DFT results

* orthorhombic Mo8 Ta3 W1 in Immm: SCAN+rVV10 (remark: doubtful: it includes the strain energy of another functional's geometry) formation energy from the elements -0.1 eV/atom